DFT results

HSE06-D3//r2SCAN+rVV10 run on WCl6 adsorbate on the (0001) surface of α-quartz SiO2 with a geminal silanol coverage of 9.7 per nm², coverage 0.70 per nm², intact (remark: the same calculation in r2SCAN+rVV10 missed its lab check) finished: E_ads (negative for stable adsorption) = -0.50 eV
rev-vdW-DF2//r2SCAN+rVV10 run on N2O adsorption on OH- and H-covered Si(100)-2×1, one OH and one H per dimer, all OH on the same side of the row, coverage 0.85 per nm², intact (remark: not checked against measurements; at best metastable, as a reacted form is lower in r2SCAN+rVV10) finished: E_ads (negative for stable adsorption) = -0.24 eV
rev-vdW-DF2//r2SCAN+rVV10 run on C2H6 precursor or reactant on a fluorinated α-Al2O3(0001) surface with 15.3 bridging fluorine atoms per nm², coverage 0.73 per nm², intact (remark: not checked against measurements) finished: E_ads (negative for stable adsorption) = -0.15 eV
r2SCAN+rVV10 run on pyrrole adsorbed on fluorinated monoclinic HfO2(-111), with 18.3 F per nm², coverage 0.76 per nm², intact (remark: not checked against measurements; the surface is metastable, as it has a lower form; a bond of the surface opens) finished: E_ads (negative for stable adsorption) = -0.81 eV
r2SCAN+rVV10 run on AlMe2(OiPr) adsorbed on bare Ru(0001), coverage 0.99 per nm², intact (remark: this method missed its lab check; counts from the monomer, though the vapour can be largely dimers; at best metastable, as a reacted form is lower in r2SCAN+rVV10) finished: E_ads (negative for stable adsorption) = -2.57 eV
optB88-vdW//rev-vdW-DF2 run on CH4 adsorbed on the Ir(111) surface precovered with 5.8 × 10^14 I atoms/cm², 1.03 nm² cell (remark: the same calculation in rev-vdW-DF2 missed its lab check on clean surfaces) finished: adsorption energy (negative values indicate binding) = -0.29 eV, weakening of adsorption relative to the clean surface (positive if weaker) = -0.12 eV
optB88-vdW//rev-vdW-DF2 run on H2 adsorbed on the Mo(321) surface precovered with 10.8 × 10^14 F atoms/cm², 1.11 nm² cell (remark: the same calculation in rev-vdW-DF2 missed its lab check on clean surfaces) finished: adsorption energy (negative values indicate binding) = -0.10 eV
RPBE-D3//r2SCAN+rVV10 run on HfCl4 adsorbed at a hydroxylated β-Ga2O3(010) surface with 5.8 singly coordinated and 5.8 bridging OH per nm², coverage 0.73 per nm², intact (remark: not checked against measurements) finished: E_ads (negative for stable adsorption) = -1.99 eV